Q: What does MVS give for ZnS2C2O6F6 in No. 148?
A: The calculated band gap is 7.16 eV.

Task: estimate the r²SCAN result for substitutional C on the O site in Ru2SrO6 in No. 162 (16.7% C).
Answer: lattice parameter a 5.297 Å, cell parameter along the c axis 5.169 Å, average nearest-neighbor distance at the 2-coordinate dopant site 1.810 Å and lattice volume change on a per-atom basis 2.485 %

Q: What does PET-OMat-S (machine-learned potential) give for Al6Cu5Rh in No. 65?
A: The K0 is 129 GPa.

Task: estimate the r²SCAN result for a Hg2Rb4O(110) slab in No. 12 (8.2 Å film).
Answer: DOS within ~0.2 eV of EF 0.498 states/eV per atom

Q: What does GGA-PBEsol give for an Ag7Pt3(110) slab in No. 25 (4.6 Å film) (remark: doubtful)?
A: The DOS within ~0.2 eV of EF is 0.747 states/eV per atom.

Task: estimate the r²SCAN result for a neutral Ga-on-P antisite (next to 2 Ga and 2 In) in Ga2InP3 in No. 3 (24-atom cell).
Answer: mean outward NN displacement Δr around the defect 0.061 Å and largest displacement magnitude among host-lattice atoms 0.154 Å

Q: What does BEEF-vdW give for ordered Cu2Sn0.5Ge0.5Te3 in No. 8?
A: The cell volume per atom is 29.5 A^3/atom.

Task: estimate the HSE result for a V2ScB6(10-10) slab in No. 191 (13.6 Å film).
Answer: DOS within ~0.2 eV of EF 0.180 states/eV per atom

Task: estimate the HSE result for a TaLaGe(100) slab in No. 129 (10.1 Å film).
Answer: work function Φ 3.26 eV

Task: estimate the rVV10 result for a neutral native Re interstitial in ordered ReSe0.5Te1.5 in No. 2 (36-atom cell, from the pure elements).
Answer: E_form 4.06 eV

Q: What does HSE give for a Ru2MoTi3(101) slab in No. 123 (11.6 Å film)?
A: The calculated band gap is 0.00 eV.

Task: estimate the HSE result for a neutral Si vacancy defect (next to 10 Mo) in Mo10Si5P in No. 5 (32-atom cell).
Answer: DOS within ~0.4 eV of EF 0.482 states/eV per atom

Task: estimate the LDA result for a WVTi(100) slab in No. 129 (10.8 Å film).
Answer: work function Φ 4.07 eV

Q: What does r²SCAN give for a neutral Cu vacancy defect in Cu2MgSr in No. 194 (32-atom cell)?
A: The DOS within ~0.4 eV of EF is 0.469 states/eV per atom.

Q: What does r²SCAN+rVV10 give for a neutral I vacancy defect (next to 2 Ca and 1 Cd) in CdCa2I6 in No. 12 (27-atom cell, from the pure elements)?
A: The E_form is 3.44 eV.

Q: What does HISS+SOC give for a (100) film of Pd2ZnIn2 (about 10 Å thick (on the ordered crystal's own axes))?
A: The work function Φ is 4.53 eV.

Task: estimate the HSE result for a neutral Te-on-Sc antisite (site 1 of 3) in Sc5AsTe5 in No. 12 (33-atom cell, from the pure elements) (remark: doubtful: it includes the strain energy of another functional's geometry).
Answer: E_form 3.09 eV

Q: What does GGA-PBEsol give for substitutional Co on the Ir site in iridium oxide in No. 205 (1 in 16)?
A: The substitution energy is -0.49 eV.

Q: What does SOGGA11 give for substitutional Lu on the Nb site in A15 AuNb3 (1 in 24)?
A: The DOS within ~0.4 eV of EF is 1.106 states/eV per atom.

Q: What does r²SCAN+D3(BJ)-ATM give for the (100) surface of ZrNbGa in P4/nmm (9.6 Å film)?
A: The surface formation energy is 2.43 J/m^2.

Q: What does GGA-PBEsol give for MoMg3N3 in No. 63?
A: The ΘD (elastic) is 631.7 K.

Task: estimate the GGA-PBEsol result for a (100) thin film of Bi2AuSr (about 7 Å thick (on the ordered crystal's own axes)).
Answer: lattice parameter a 4.738 Å, cell length b 9.893 Å, mean nearest-neighbour (NN) spacing 3.065 Å and distance between the outermost atomic planes 5.244 Å

Task: estimate the GGA-PBEsol result for substitutional Cr on the Ag site (site 1 of 2) in silver thiophosphate in No. 31 (1 in 12).
Answer: substitution energy 0.64 eV

Q: What does r²SCAN+SOC give for substitutional Sb on the Sn site (next to 3 Ni and 3 Pd) in Sn2NiAuPd in No. 156 (1 in 12)?
A: The DOS within ~0.4 eV of EF is 0.365 states/eV per atom.